First-principles data

* monoclinic NiPuCl6 (C2/m, #12): r2SCAN+U+rVV10 total magnetic moment per atom 0.0 μB/atom
* triclinic Sr3Ca5Mn5Ti3O24 (P1, #1): r2SCAN+U total magnetic moment per atom 0.0 μB/atom
* CaLa2Mg2 (Cmcm): r2SCAN total magnetic moment per atom 0.2 μB/atom
* monoclinic Ru2O2F3 (C2/c, #15): r2SCAN total magnetic moment per atom 0.0 μB/atom
* monoclinic RbPuP2S7 (P21/c, #14): r2SCAN total magnetic moment per atom 0.5 μB/atom
* VIrPd2 (Ama2): r2SCAN total magnetic moment per atom 0.0 μB/atom
* FeB12H12 (P-1): r2SCAN+rVV10 total magnetic moment per atom 0.0 μB/atom
* tetragonal HfFe4Ni15 (P4/mmm, #123): r2SCAN total magnetic moment per atom 1.1 μB/atom
* tetragonal Y2Cr2O7 (I41/a, #88): r2SCAN+U total magnetic moment per atom 0.4 μB/atom
* Ti2VIr2CuAl2 (P-4m2): r2SCAN total magnetic moment per atom 0.3 μB/atom
* TlCrBrCl2 (P4/mmm): r2SCAN+U+rVV10 total magnetic moment per atom 0.8 μB/atom
* NiAs-type CrSe: r2SCAN total magnetic moment per atom 2.0 μB/atom